Cd3SiO5 in P4/nmm, As on Si's site, in the growth that favours it most by r²SCAN with HSE06 band edges → defect formation energy of the 0 charge state for E_F at the valence band edge 0.37 eV